## In6PAs5 (space group P1), neutral phosphorus antisite on the arsenic site (site 1 of 5), simulation box of 24 atoms
HSE06 results
calculated widest DOS gap near the Fermi level EF: 0.609 eV
calculated energy gap between occupied and unoccupied states: 0.609 eV

## ordered Sn0.5Ge0.5O2 (space group I-4m2)
PBE results
remark: doubtful
orientationally averaged electronic relative permittivity εr,∞: 4.339
directionally averaged long-wavelength refractive index: 2.083

## RbKGeF6 (space group P3m1)
PET-MAD-S 1.6 (machine-learned potential) results
remark: without LO-TO splitting
top zone-centre optical mode: 596 1/cm

## GeAsSe (space group Pnna), ultrathin sheet, 2-layer slab
r²SCAN+D3(BJ) results
cleavage energy Ecl: 0.3 J/m²

## NaZnH3 (space group Pm-3m)
PBE results
density of states N(E) averaged over approximately EF ± 0.4 eV: 0.065 states/eV per atom
Voigt–Reuss–Hill shear modulus: 26.99 GPa
isotropic Young's modulus in the Voigt–Reuss–Hill (VRH) scheme: 68.68 GPa
elastic stiffness constant C11: 75.67 GPa
elastic stiffness constant C12: 37.61 GPa
elastic stiffness constant C44: 34.10 GPa

## RuPt (space group P4/mmm), Pd substituting for Pt, under -1.6% of biaxial strain in the (001) plane, 25% Pd
PBEsol results
density of states N(E) averaged over approximately EF ± 0.4 eV: 1.330 states/eV per atom

## TiTaC2 (space group P4/mmm), (110) surface, 6.6-Å-thick slab
r²SCAN results
electron work function: 3.6 eV

## Co3Fe (space group Pm-3m)
PBEsol results
volume: 11 Å^3/atom

## Cu2As (space group P4/nmm), (100) surface, 5.6-Å-thick slab
PET-OMat-S (machine-learned potential) results
surface energy σ: 0.8 J/m²

## GaAl2PAs2 (space group Imm2), (010) surface, 12.0 Å film
PBE results
valence band maximum below the vacuum level: 5.3 eV

## In3As2Sb (space group P1)
PBEsol+D3 results
calculated energy gap between occupied and unoccupied states: 0.000 eV

## YCI (space group C2/m)
optB88-vdW results
density of states N(E) averaged over approximately EF ± 0.2 eV: 0.306 states/eV per atom

## iron monoaluminide (FeAl) (space group Pm-3m), (110) surface, 8.2-Å-thick slab
PBE results
density of states N(E) averaged over approximately EF ± 0.2 eV: 0.942 states/eV per atom
spin polarization near the Fermi level: -57.19 %
maximum site-projected spin moment: 2.102 Bohr magnetons

## NaAuCu2Hg2I8 (space group F222)
PBE results
D_calc: 5.387 g/cm³
average nearest-neighbour interatomic distance: 2.713 Å
unit-cell parameter a: 12.60 Å
lattice parameter b: 12.89 Å
lattice parameter c: 13.39 Å
average distance from Au to its 4 nearest neighbors: 2.848 Å

## Mg2AgZn (space group Fm-3m), (110) surface, 9.4-Å-thick slab
PET-OMat-S (machine-learned potential) results
surface energy σ: 0.7 J/m²

## beta-caesium chloride, (001) surface, 13.8-Å-thick slab
PBEsol results
surface energy σ: 0.1 J/m²